DFT results

orthorhombic Ag$_2$PbGeTe$_4$ (space group Ama2, no. 40), ε$_{biax}$ = -2.4% in the (001) plane, all other strains zero by HSE06@PBE => computed smallest direct gap 0.921 eV
WMoS6 (space group Amm2), +3% biaxial strain in the (001) plane by GFN1-xTB (tight binding) (remark: doubtful: it relaxed to a cell whose proportions differ from the given one's by over 8%) => average DOS within approximately ±0.2 eV of the Fermi level 0.172 states/eV per atom, strain energy 19.84 meV/atom, mean in-plane stress (negative in compression) 4.764 GPa
rhombohedral ordered Cd$_{0.125}$Zn$_{0.875}$Te (space group R3m, no. 160), under biaxial strain of -1% in the (0001) plane by PBE => orientationally averaged effective hole mass (harmonic average) 0.294 m₀, strain energy 1.761 meV/atom, mean in-plane stress (negative in compression) -0.894 GPa
trigonal CaMg$_2$Bi$_2$ (space group P$\bar{3}$m1, no. 164), under biaxial strain of +0.5% in the (0001) plane by PET-OMAD-S (machine-learned potential) => strain energy 0.354 meV/atom, mean in-plane stress (negative in compression) 0.382 GPa
monoclinic ordered Na$_{0.6}$Li$_{0.4}$Cl (space group C2/m, no. 12) by AM05 => average volume per atom 20.6 Å³/atom
rhombohedral Sn$_2$GeSiO$_6$ (space group R3, no. 146) by PBE => average electron effective mass 0.89 m₀
Ta2Nb2CN3 (space group I4/mmm), +3% biaxial strain in the (001) plane by PET-OMAD-S (machine-learned potential) => strain energy 38.21 meV/atom, mean in-plane stress (negative in compression) 17.53 GPa
orthorhombic La$_2$CdGe (space group Amm2, no. 38) by RPBE => formation energy per atom -0.55 eV atom⁻¹
trigonal HfPt$_2$Se$_6$ (space group P$\bar{3}$m1, no. 164), [1$\bar{1}$00] axis strained uniaxially by +0.5% by vdW-DF => average DOS within approximately ±0.2 eV of the Fermi level 0.114 states/eV per atom
Cd2AsCl (space group R3m), +1.6% biaxial strain in the (0001) plane by PBEsol => strain along the (0001) plane normal -1.472 %
tetragonal SrMgSi (space group P4/nmm, no. 129) by PET-OMAD-S (machine-learned potential) => Voigt–Reuss–Hill shear modulus 32.41 GPa, Young's modulus (Voigt–Reuss–Hill average) 77.51 GPa, elastic stiffness coefficient c$_{11}$ 93.73 GPa, elastic stiffness coefficient c$_{12}$ 10.76 GPa, elastic stiffness coefficient c$_{13}$ 25.34 GPa, elastic stiffness coefficient c$_{33}$ 72.17 GPa
monoclinic La$_2$Nb$_2$O$_9$ (space group C2/m, no. 12) by PBEsol => average volume per atom 14.6 Å³/atom